First-principles data

At the r2SCAN+rVV10 level, co-substituted orthorhombic HfO2 (space group Pbcn, No. 60) with 3.12% Sc occupancy of the cation sites and 1.56% H occupancy of the anion sites (zero pressure, one Hf31ScO63H SQS) (remark: not checked against measurements) shows a smallest of the three pseudocubic lattice parameters of 4.904 Å, an intermediate pseudocubic lattice constant of 5.202 Å and a largest pseudocubic lattice parameter of 5.706 Å.
At the LC-ωPBE-D3(BJ)/SMD//B3LYP-D4 level, wet-etch cleavage of the Si-C bond of Si(OH)3-C6H5 by OH⁻ in water (cluster stand-in for an as-deposited or plasma-exposed low-k film) (plus 3 explicit H2O, etchant conc. 1 M, proceeding associatively) (remark: this method missed its lab check; the change with temperature is unreliable; B3LYP-D4 and ωB97M-V disagree, so the saddle may be misplaced) shows a per-bond log10 TST rate (rate in s⁻¹) for 1 M etchant at T = 80 °C of -6.6.
According to HSE, a chromium substitutional on germanium in rutile GeO2 (charge +1, spin 1/2, about D2h symmetry, nucleus: Cr with 6 O at 1.84 to 1.88 Å, part of the defect and with the most spin) has a Voronoi atomic spin population ρ of 1.290 electrons, a s-orbital spin population in the atom's PAW sphere of 0.013 electrons, an atomic p spin population ρp (PAW sphere) of 0.020 electrons and an integrated d spin density inside the atomic PAW sphere of 1.284 electrons.
According to r²SCAN, the 13 non-hydroxyl O atoms (those within 4 Å of the defect) at interstitial H (charge -1; as a hydroxyl; nearest metals Zn at 2.3 Å, In at 2.4 Å, Zn at 2.5 Å, Zn at 2.6 Å and In at 3.1 Å) in a-In-Zn-O (cation ratio In:Zn = 1:2) (remark: not checked against measurements; a learned potential made the glass; it may ionize in a larger cell; metals trap two of the electrons, and in HSE06 such forms are almost never as stable as charge +1; includes a lasting rearrangement of the glass; without the cell's charged background, about 0.2 eV higher per unit of positive charge) has a mean initial-state ΔEB(O 1s) relative to the same atoms with no defect of 0.01 eV.
According to r²SCAN, a sulfur vacancy next to hydrogen at an interstitial site in zinc-blende ZnS (space group F-43m) (charge +1, C2v symmetry, local vibrational mode: the 2nd highest of 3, a bend or wag of H across its bonds to Zn and Zn) has a H→D isotope shift of the defect's harmonic vibrational frequency of -228.1 cm^-1 and a H/D wavenumber ratio in the harmonic approximation on deuteration of the defect of 1.403.
According to B3LYP-D4/C-PCM, the second intermediate in the aqueous cleavage of the Si-Si bond of Si(OH)3-Si(SiH3)(GeH3)2 (a cluster model of SiGe) by F⁻ (3 further explicit waters, etchant at 1 mol/L, associative path; at this point: with the bond broken and a new group on the center) has a Si–Si distance to the leaving group of 4.054 Å, a new-bond length d(Si–F) of 1.614 Å and an angle subtended at the central atom by the added group and the leaving group of 153 °.
According to r²SCAN, vacancy-mediated migration of tungsten in NiSi2 (space group Fm-3m) (on the Ni sublattice, in a pair with one Ni vacancy) has a QTAIM (Bader) net atomic charge of W at the saddle point of 0.11 e, a magnetic moment of W at the transition state of 0 μ_B, a relaxation volume ΔV_rel at the transition state of 10.1 Å3, a d_min(W-Si) at the TS of 2.31 Å and a d_min(W-Ni) at the TS of 2.73 Å.
At the rev-vdW-DF2//r2SCAN+rVV10 level, the reaction O-H* + Ti(C5Me5)(OMe)3 → O-Ti(C5Me5)(OMe)2* + MeOH (first ligand exchange) on hydroxylated anatase TiO2(001), with 4.7 terminal OH per nm² (1.28 nm² cell) (remark: r2SCAN+rVV10 missed its lab check on barriers; a lower path may exist) shows an activation energy from the adsorbed state of 0.51 eV, an ETS − E(separated reactants) of -0.72 eV, a ΔE‡_rev (adsorbed products) of 0.13 eV and a maximum uphill energy along the full pathway through desorption, from any state to any later one of 0.85 eV.
At the LC-ωPBE-D3(BJ)/SMD//B3LYP-D4 level, the Si–O bond-breaking reaction between H2O and the organosilicate low-k model compound Si(CH3)(OH)2-OH in the aqueous phase (associative pathway in pure water, 3 extra explicit H2O) (remark: this method missed its lab check) shows a ΔGRC relative to isolated reactants (T = 25 °C) of 15.3 kJ mol⁻¹, a Gibbs free energy of the intermediate (adduct) relative to the separated reactants at 25 °C of 116.1 kJ mol⁻¹ and a ΔGPC relative to isolated reactants (T = 25 °C) of 14.8 kJ mol⁻¹.
At the r2SCAN+rVV10 level, non-polar orthorhombic (Pbcn) HfO2 with Ba on 6.25% of the cation sites and Nb on 12.5% of the cation sites (stress-free, one quasi-random Hf26Nb4Ba2O64 cell) (remark: not checked against measurements) shows a smallest of the three pseudocubic lattice parameters of 4.937 Å, an intermediate pseudocubic lattice constant of 5.224 Å and a largest pseudocubic lattice parameter of 5.669 Å.
At the HSE06 ΔSCF on r2SCAN geometries level, a phosphorus substitutional on silicon next to a titanium substitutional on silicon in 4H-SiC (4H polytype, charge +1, on the Si site with 4 C at 1.88 to 1.89 Å, atom: C with 1 P at 1.78 Å, 2 Si at 1.90 Å and 1 Ti at 2.05 Å, 1.8 Å from the defect) (remark: such values missed their lab check) shows a C 1s XPS chemical shift vs. the equivalent site in the defect-free crystal of 0.60 eV and a C 1s XPS chemical shift vs. the mean of all carbon sites in the defect-free crystal of 0.58 eV.
According to rev-vdW-DF2, an ordered monolayer of the thiol C6H6S (R-SH → RS* + ½ H2, R = phenyl) on clean rhodium (111) surface (packing density 4.02 molecules/nm², 2 per supercell) (remark: this kind of calculation missed its lab check; a ring has leant over, and binds through its carbons) has a SAM thickness (uncoated surface's top atom to molecules' top atom, H atoms excluded) of 4.9 Å.
According to r2SCAN on HSE06 geometries, an yttrium substitutional on aluminum next to an oxygen vacancy in α-Al2O3 (space group R-3c) (charge state -1, total spin 1/2, approximate point group C1) has a sum of Al atomic spin populations of 0.38 electrons, a sum of O atomic spin populations of 0.25 electrons and a sum of Y atomic spin populations of 0.36 electrons.
At the optB86b-vdW on r2SCAN geometries level, vacancy-mediated migration of calcium in ZrSi2 (space group Cmcm) (on Si's site, paired with a Si vacancy, axes c < a < b) (remark: not checked against measurements) shows an Eb(solute–vacancy), with Eb > 0 for attraction of 1.01 eV.
According to r2SCAN+rVV10, Zn_4 on clean Si(100)-p(2×2) with buckled dimers (minimum-energy configuration found, non-reacted with the surface) (remark: this method missed its lab check; may include a change of the surface itself) has an adatom detachment energy (one atom, final state an isolated adatom) of 0.32 eV.
According to HSE06 ΔSCF on r2SCAN geometries, an O atom (neighbours Ga at 1.91 Å (which has 5 O), In at 2.06 Å (5 O), In at 2.15 Å (5 O); 3.54 Å from the defect) at an O vacancy (charge 0; the missing O was bonded to 1 In, 2 Ga and 1 Zn; nearest metals Ga at 1.5 Å, Zn at 1.8 Å, In at 2.3 Å, Ga at 2.8 Å and Zn at 3.1 Å) in amorphous In-Ga-Zn oxide (In:Ga:Zn = 1:4:1) (remark: not checked against measurements; a learned potential made the glass) has an oxygen 1s core-level binding energy minus its mean value in the film without defects of -1.23 eV.